Simulation summary

With GW (G₀W₀@r2SCAN), we obtain for BaIn2Po4 (I422) (start: r²SCAN) a calculated VBM–CBM gap of 1.1 eV.
Calculations on SmBiPo (P4/nmm) with r2SCAN+rVV10 (remark: 4f levels left out) yield a calculated VBM–CBM gap of 0.0 eV.
Calculations on ThIrSb (F-43m) with PBE yield a net magnetic moment μ of 0.0 μB per atom.
With r²SCAN, we obtain for KPbCl5 (I4mm) a mean atomic volume of 58 Å³ per atom.